Formula  Symmetry  Case  Functional  Remark  Result
wolframite-type InVO4  P2/c  Zn substituting for V, 1 in 4  HSE06  -  computed widest gap in the density of states around EF 0.983 eV; computed energy gap between occupied and unoccupied states 0.768 eV; cell spin magnetic moment 3 μB; maximum spin magnetic moment on a single atom 0.862 μB
CaRh6As4  #187  Sn_As (9-fold site), 1 out of 12  r²SCAN  -  near-Fermi-level density of states (DOS, window half-width ≈ 0.4 eV) 0.466 states/eV per atom
Sc5RhAg4  P4/mmm  Hf substituting for Sc (next to 8 Ag), 1 in 20  r2SCAN+D3(BJ)  doubtful: it includes the strain energy of another functional's geometry  energy of substitution 0.90 eV
InAlPSb  #26  neutral V_In, 32-atom supercell, elemental reference states  HSE06  doubtful: it includes the strain energy of another functional's geometry  E_f 2.80 eV
Pt7Cu  #225  Al_Pt (next to 12 Pt), 1 out of 28  PBEsol  -  near-Fermi-level density of states (DOS, window half-width ≈ 0.4 eV) 1.050 states/eV per atom
Zr12InAl3  #123  neutral Al_i, 32-atom supercell, elemental reference states  PBEsol  -  E_f 3.28 eV
Zn2Hg2SeTe2S  #1  -  PBEsol  -  mass density 6.825 g/cm^3; average nearest-neighbor distance 2.498 Å; lattice parameter along the a axis 8.173 Å; cell length b 8.183 Å; c-axis lattice parameter 8.494 Å; mean bond length at the Zn site for 4-fold coordination 2.519 Å
Bi3TeSe3(010) surface  #11  4.0 Å thick layer  PBEsol  -  near-Fermi-level density of states (DOS, window half-width ≈ 0.2 eV) 0.193 states/eV per atom
Sr3Ta2O8  #166  -  HSE06  -  median photon energy of the optical transitions 10.88 eV
MnFe2PdNi2  -  slab cut parallel to the (110) plane, slab thickness of about 7 Å, indexed in the ordered cell, Mn atoms nearest the surface replaced with Co  PBEsol  -  total magnetic moment per atom 1.62 Bohr magnetons per atom
Ti3PdNi2  P4/mmm  (110) surface, 7.9 Å film  r²SCAN  -  average nearest-neighbor distance 2.497 Å; film thickness measured between the outermost atomic centers 6.693 Å; min. internuclear distance 2.427 Å
IrNi5Zn6(010) surface  #65  18.3 Å thick layer  HSE12s  -  computed VBM–CBM gap 0.00 eV
Mg3YCu3(0001) surface  #176  6.5 Å thick layer  SOGGA  doubtful: it includes the strain energy of another functional's geometry  γ_surf 1.19 J/m2
Sc2V3O8  C2/m  (100) surface, 5.0 Å film  HSE06  -  EA 1.03 eV
NbNi2Al3  P4/mmm  neutral Al vacancy (4-fold site), 24-atom cell, from the pure elements  TM  doubtful: it includes the strain energy of another functional's geometry  E_f 3.17 eV
Ti3RuPd4  P4/mmm  neutral Ti-on-Ru antisite, 32-atom cell, from the pure elements  HSE06  doubtful: it includes the strain energy of another functional's geometry  E_f 1.92 eV
Co3PdNi2  #123  -  LDA  -  total magnetic moment per atom 1.12 Bohr magnetons per atom
TaPd9InGa  #139  -  HSE03  -  near-Fermi-level density of states (DOS, window half-width ≈ 0.4 eV) 0.260 states/eV per atom
Nb3VO10  #1  -  r²SCAN  -  hole effective mass mh* harmonically averaged over directions 3.071 m0; energy of mixing ΔE_mix (reference states: Nb2O5 and V2O5, both in space group C2/c) 10.35 meV per atom
YAu2Ga2  #129  -  r²SCAN  -  lattice parameter along the a axis 4.287 Å; c-axis lattice parameter 10.64 Å; mass density 10.56 g/cm^3; average nearest-neighbor distance 2.666 Å; min. internuclear distance 2.456 Å
MgYSc4  #123  -  HSE06  -  computed VBM–CBM gap 0.00 eV
Hf4SnGe  #124  Al_Ge, with 25% aluminum  PBEsol  -  near-Fermi-level density of states (DOS, window half-width ≈ 0.4 eV) 0.569 states/eV per atom
SrCaTi2N4  #99  neutral V_Ti (site 1 of 2), supercell size: 32 atoms  r²SCAN  doubtful: the moment doesn't fit the electron count, so bands are partly filled on this k-mesh  cell spin magnetic moment 3.852 μB; maximum spin magnetic moment on a single atom 0.717 μB
Mg2Rh2Al  #127  -  HSE06  -  near-Fermi-level density of states (DOS, window half-width ≈ 0.2 eV) 0.196 states/eV per atom
Ti4As3  #220  Zn_As, 1 out of 12  PBEsol  -  energy of substitution 1.65 eV
RuCo4Ni2  #107  -  PBEsol  -  near-Fermi-level density of states (DOS, window half-width ≈ 0.4 eV) 1.307 states/eV per atom; degree of spin polarisation around EF -39.80 %; maximum spin magnetic moment on a single atom 1.712 μB
MgSiO3 post-perovskite  Cmcm  Ni substituting for Mg, 1 in 10  LDA  -  cell spin magnetic moment 2 μB; maximum spin magnetic moment on a single atom 1.476 μB
FeRhNi2  I4/mmm  (100) surface, 5.3 Å film  PBEsol  -  near-Fermi-level density of states (DOS, window half-width ≈ 0.2 eV) 1.296 states/eV per atom; degree of spin polarisation around EF -29.99 %; maximum spin magnetic moment on a single atom 3.135 μB
BaRhAg2In4(11-20) surface  #166  9.2 Å thick layer  PBEsol  -  γ_surf 0.72 J/m2
honeycomb Li2IrO3  -  -  PBEsol  -  lowest q = 0 optical phonon frequency ν_opt (minus sign if imaginary) 78.35 cm^-1
Sr2CuO2Cl2  I4/mmm  neutral Cl vacancy, 35-atom cell, from the pure elements  optPBE-vdW  doubtful: it includes the strain energy of another functional's geometry  E_f 3.18 eV
MnPt2O6  #162  -  rev-vdW-DF2  -  elastic constant C44 16.39 GPa; maximum spin magnetic moment on a single atom 2.779 μB; Poisson's ratio from the Hill-averaged bulk and shear moduli 0.233